DFT results

## K2NiIO6 (C2/m, monoclinic)
HSE results
magnitude of the largest Ni magnetic moment within atomic spheres: 0.87 Bohr magnetons